## CrVO4-type ferric orthophosphate
r2SCAN+U results
mean local plus induced spin moment per Fe atom: 5 μ_B

## AgInTe2 (space group P-4m2)
r2SCAN+rVV10 results
electron effective mass m*: 0.06 m_e

## CaW(PO4)2 (space group C2/m)
r2SCAN+U results
effective hole mass along a direction tilted 3° from the normal to the b–c plane: 4.8 m_e
mh* along b: 7.1 m_e
valence-band hole effective mass at an angle of 3° to c: 24 m_e

## Zr2Ag3In3 (space group Pmmm)
r2SCAN results
Zr 4d orbital occupancy per atom: 3.2
EF-referenced center of mass of the occupied Zr 4d partial DOS: -1.56 eV
Ag 4d orbital occupancy per atom: 9.8
EF-referenced center of mass of the occupied Ag 4d partial DOS: -4.76 eV
In 5s orbital occupancy per atom: 1.2
EF-referenced center of mass of the occupied In 5s partial DOS: -5.63 eV

## CaInCr2O8 (space group I-4m2)
r2SCAN+U results
hydrostatic pressure coefficient of the energy gap: -36.4 meV/GPa
computed dE_g/d ln V: 3.47 eV
computed direct-gap volume deformation potential aV: 3.25 eV
volume scaling exponent of the magnetic moment: 0.27
bulk modulus (K): 95.2 GPa

## BaAu4Sn (space group C2/m)
r2SCAN results
lightness in the CIE L*a*b* color space: 82
a*: 0.00
b* value: 8
chroma (C*ab): 8

## MnRhIrGa (space group F-43m)
r2SCAN results
net spin moment: 0.00 Bohr magnetons per atom

## NaMn2AsO6 (space group R3)
r2SCAN+U results
V/N: 10.6 Å^3/atom

## C22H15ClN2 (space group P-1)
r2SCAN+rVV10 results
hole effective mass at 2° from [101]: 2.0 m_e
hole effective mass at 12° from [10−1]: 2.4 m_e

## Ca2SCl2 (space group R-3m)
r2SCAN+rVV10 results
electron effective mass mn* (density of states): 2.5 m_e
effective density of states in the conduction band at 300 K: 1e+20 cm⁻³
ΔE to next CB: 1.52 eV
effective mass of a hole (m*h): 1.8 m_e
valence-band density-of-states effective mass: 4.2 m_e
effective density of states at the valence band edge at 300 K: 2.1e+20 cm⁻³

## CaZnVF6 (space group P-31c)
r2SCAN+U shifted to the HSE06 gap results
ordinary refractive index at 589 nm: 1.50
c-axis refractive index at 589 nm: 1.49

## Rh2ZnGa2 (space group P4/mbm)
r2SCAN results
mean net atomic charge of Rh from Bader analysis: -0.75 e
mean net atomic charge of Zn from Bader analysis: 0.41 e
mean net atomic charge of Ga from Bader analysis: 0.55 e